Calculated properties

chalcopyrite CdSnP2
functional: r2SCAN+rVV10
magnetic moment: 0.0 Bohr magnetons per atom

H1 S2 Sm1 (P21/m)
functional: r²SCAN
remark: 4f moments left out
magnetic moment: 0.0 Bohr magnetons per atom

PbS (Cmcm)
functional: r2SCANh
magnetic moment: 0.0 Bohr magnetons per atom

Ag1 Ge4 P3 (Amm2)
functional: r²SCAN
magnetic moment: 0.0 Bohr magnetons per atom